Computed values

LAK on r2SCAN geometries gives an O atom (bonded to 2 In and 1 Ga; 3.73 Å from the defect) at interstitial H (charge +1; as a hydroxyl; nearest metals Zn at 2.3 Å, Ga at 2.5 Å, Ga at 2.6 Å, In at 2.6 Å and In at 2.9 Å) in a-In–Ga–Zn–O with cation ratio In:Ga:Zn = 2:1:3 (remark: such values missed their lab check; a learned potential made the glass) a quadrupole coupling C_Q of ¹⁷O of 3.76 MHz.